Simulation summary

isolated Zr(ads) at step B (triangular microfacet) of Rh(111) | transition-state theory on r2SCAN+rVV10 with PBEsol's prefactor (remark: this method missed its lab check on barriers; the slab's magnetism may be an artefact; the prefactor is assumed, and may be tenfold off) | exchange rate per path for step descent at 25 °C: 9.6e+07 s⁻¹ | exchange rate per path for step descent at 100 °C: 7.2e+08 s⁻¹ | exchange rate per path for step descent at 250 °C: 7.2e+09 s⁻¹ | exchange rate per path for step descent at 400 °C: 2.6e+10 s⁻¹
single Ti adatom at a close-packed step on the Ir(100) surface | transition-state theory on r2SCAN+rVV10 (remark: this method missed its lab check on barriers; the prefactor is assumed, and may be tenfold off) | exchange rate per path for step descent at 25 °C: 4.6e-12 s⁻¹ | exchange rate per path for step descent at 100 °C: 2.9e-07 s⁻¹ | exchange rate per path for step descent at 250 °C: 0.085 s⁻¹ | exchange rate per path for step descent at 400 °C: 91 s⁻¹